Simulation summary

| Compound | System | Functional | Remark | Result |
|---|---|---|---|---|
| fluorine incorporated in place of oxygen in a low-density amorphous InGaZnO$_{4}$ network (mass density 4.75 g/cm³) | at an O site originally bonded to Ga at 1.83 Å, In at 2.10 Å, In at 2.21 Å | HSE06 (relaxed in HSE06) | a learned potential made the glass; not checked against measurements; one site in one model; includes a lasting rearrangement of the glass | (+1/−1) defect level below the bottom of the conduction band -0.20 eV |
| bare Mo(110) | surface Mo atom (bonded to 10 Mo, and to P of the adsorbate; level with the adsorbate-free surface's top heavy atom; one of 2 alike) beside reacted PCl3 (split into P (on Mo) and 3 × Cl (on Mo)), coverage 0.89 per nm² | r2SCAN+rVV10 | other products may be lower | minimum Mo–Mo bond length 2.65 angstrom; longest Mo-Mo bond distance 3.29 angstrom; d(Mo–P_ads) 2.37 angstrom |
| the reaction AlFI3* → AlFI2* + I* on Al-terminated Al3Ti(110) | - | rev-vdW-DF2 | this method puts whole depositions too far uphill | reaction energy E$_{rxn}$, non-interacting separate adsorbates -0.88 eV |
| Rh adatom on Rh(110) | - | transition-state theory on RPBE with PBEsol's prefactor | the same calculation in r2SCAN+rVV10 missed its lab check on barriers; functionals disagree on its spin | rate constant k$_{hop}$(25 °C) per path, second easiest direction 1.2e-10 s⁻¹; rate constant k$_{hop}$(100 °C) per path, second easiest direction 3.4e-06 s⁻¹; rate constant k$_{hop}$(250 °C) per path, second easiest direction 0.39 s⁻¹; rate constant k$_{hop}$(400 °C) per path, second easiest direction 250 s⁻¹ |